Calculated properties

## HgZn2Se3 (Immm)
PBE results
density of states N(E) averaged over approximately E_F ± 0.2 eV: 0.375 states/eV per atom

## C2 Si1 Ti1 (R3m, No. 160), (0001) in-plane biaxial strain of -1.5%
PBEsol results
unit cell dimension a: 3.122 Å
c-axis length: 16.12 Å
density ρ: 3.660 g/cm^3
average nearest-neighbor distance: 1.917 Å
shortest Si nearest-neighbour distance: 1.895 Å
maximum first-shell Si–neighbour separation r_max: 1.900 Å